Computed values

compound & space group & system & method & remark & E_surf [J/m2] & experimental value \\
\hline
(001) tetragonal Li2MnCoAs2 surface & P-4m2 & 12.4 Å film & GGA-PBE & doubtful & 0.33 & - \\
(110) orthorhombic NiCuZn2 surface & Pmmm & 4.2 Å film & PET-OMat-S (machine-learned potential) & - & 1.17 & - \\
(001) MnP-type chromium phosphide surface & Pnma & 5.9 Å film & PET-OMAD-S (machine-learned potential) & - & 2.50 & - \\
(010) monoclinic Nb2As3P surface & Cm & 5.0 Å film & r²SCAN+D3(BJ) & - & 2.01 & - \\
(11-20) rhombohedral In5P3As2 surface & R3m & 8.4 Å film & PET-OMat-S (machine-learned potential) & - & 0.50 & - \\
(001) β-tin silicon surface & - & 4.6 Å film & SCC-DFTB (tight binding) & doubtful & 0.79 & Si (Fd-3m): surface energy 1.24 J/m² (single crystal, solid-vapour) \\
(110) tetragonal Ni2ZnGa surface & P4/mmm & 10.1 Å film & GGA-PBE & doubtful: it includes the strain energy of another functional's geometry & 1.16 & - \\
ZrSiC2 & R3m & (11-20) surface, 6.6 Å film & PET-OMat-S (machine-learned potential) & - & 1.18 & - \\
(001) orthorhombic SrCaGe surface & Pnma & 4.6 Å film & PBEsol+D3(BJ) & doubtful: it includes the strain energy of another functional's geometry & 0.85 & - \\
AgCuAl2 & P4mm & (110) surface, 4.0 Å film & r²SCAN & doubtful: it includes the strain energy of another functional's geometry & 1.13 & - \\
(11-20) rhombohedral ZnHgSeTe surface & R3m & 6.4 Å film & PET-MAD-S 1.6+D3(BJ) (machine-learned potential) & - & 0.33 & - \\
(11-20) rhombohedral In4AlN2Sb3 surface & R3m & 6.2 Å film & r²SCAN+D3(BJ)-ATM & doubtful: it includes the strain energy of another functional's geometry & 0.44 & - \\
(10-10) rhombohedral Li6AgZn surface & R-3m & 6.5 Å film & r²SCAN & doubtful: it includes the strain energy of another functional's geometry & 0.67 & - \\
(11-20) rhombohedral Al2CS surface & R3m & 8.5 Å film & GGA-PBEsol & - & 1.16 & - \\
(11-20) CuPt-ordered InGaSb2 surface & - & 6.7 Å film & PBE+D4 & doubtful: it includes the strain energy of another functional's geometry & 0.59 & - \\
(110) tetragonal Ta2VC3 surface & I4/mmm & 6.5 Å film & GGA-PBE & doubtful: it includes the strain energy of another functional's geometry & 1.43 & - \\
(100) orthorhombic zinc silicon nitride surface & - & 10.5 Å film & GGA-PBE & doubtful: it includes the strain energy of another functional's geometry & 1.91 & - \\
PbF2 & Fm-3m & (111) surface, 10.4 Å film & LDA & doubtful: it includes the strain energy of another functional's geometry & 0.35 & - \\
rutile SnO2 & P42/mnm & (001) surface, 4.8 Å film & revPBE+D3(BJ) & - & 2.27 & - \\
(010) orthorhombic Li2AgCl3 surface & Immm & 7.9 Å film & revPBE & doubtful: it includes the strain energy of another functional's geometry & -0.02 & - \\
(110) tetragonal SnHfO4 surface & I4_1md & 7.3 Å film & PET-OMat-S (machine-learned potential) & - & 1.19 & - \\
(001) rock-salt potassium chloride surface & - & 12.5 Å film & r²SCAN & doubtful: it includes the strain energy of another functional's geometry & 0.15 & surface energy 0.11 J/m² (single crystal, (001) face, 298 K, in air, cleavage) \\
(11-20) O3-NaScO2 surface & - & 7.9 Å film & RPBE & doubtful: it includes the strain energy of another functional's geometry & 1.40 & - \\
(11-20) rhombohedral ScVNO surface & R3m & 6.0 Å film & GGA-PBE & doubtful: it includes the strain energy of another functional's geometry & 2.13 & - \\